Simulation summary

Within r2SCAN (VASP, relaxed), B in a void on the film side of the a-Ti0.50(Si,Ge)0.50/Si0.5Ge0.5 interface (sample 16, site 3, coordinated by 3 Ti, 4 Ge and 1 Si) is found to have a bulk-to-site segregation energy of 0.09 eV, a ΔSBH for electrons of 0.02 eV and a volume change on adding the dopant of 9.91 Å3.
Within r2SCAN (our DFT code, on VASP's structure, k points: 4), Ga for Si in plane 2 (site 2, with 2 Ge and 2 Si as neighbours) at a contact of amorphous Ni0.50(Si,Ge)0.50 on Si0.5Ge0.5, sample 1 is found to have a bulk-to-site segregation energy of -0.35 eV and a ΔSBH for electrons of 0.234 eV.
P for Ge in plane 1 (site 7, with 3 Ti, 1 Ge and 2 Si as neighbours) at a contact of amorphous Ti0.50(Si,Ge)0.50 on Si0.5Ge0.5, wide sample 2 was studied in HSE06 (VASP, unrelaxed), where its bulk-to-site segregation energy equals -0.97 eV and its ΔSBH for electrons equals -0.073 eV.
the Sn_Si impurity at film site 10 in wide sample 6 of the Si/a-Ti0.50Si0.50 interface (local coordination 5 Ti + 3 Si) was studied in HSE06 with spin–orbit coupling, where its bulk-to-site segregation energy equals 0.39 eV and its ΔSBH for electrons equals 0.004 eV.
substitutional P on Si site 2 (1 Ti and 4 Si neighbors) in layer 2 of the a-Ti0.50Si0.50/Si interface (sample 26) was studied in r2SCAN (VASP, unrelaxed, k points: 2), where its bulk-to-site segregation energy equals -0.27 eV and its ΔSBH for electrons equals -0.111 eV.
substitutional Sb on Si site 3 (4 Ti and 2 Si neighbors) in layer 1 of the a-Ti0.50Si0.50/Si interface (sample 7) was studied in HSE06 with spin–orbit coupling, where its bulk-to-site segregation energy equals -1.11 eV and its ΔSBH for electrons equals 0.007 eV.
Within HSE06 with spin–orbit coupling, substitutional In on Si site 1 (1 Ti and 4 Si neighbors) in layer 1 of the a-Ti0.50Si0.50/Si interface (sample 10) is found to have a bulk-to-site segregation energy of -1.02 eV and a ΔSBH for electrons of 0.075 eV.
Within r2SCAN (VASP, relaxed), Si0.5Ge0.5 contacted by amorphous Ti0.50(Si,Ge)0.50 (sample 7) with As in place of Ge at site 2 of plane 1 (neighboring atoms: 2 Ge, 2 Si) is found to have a bulk-to-site segregation energy of -0.58 eV, a ΔSBH for electrons of -0.439 eV and a volume change on adding the dopant of 0.715 Å3.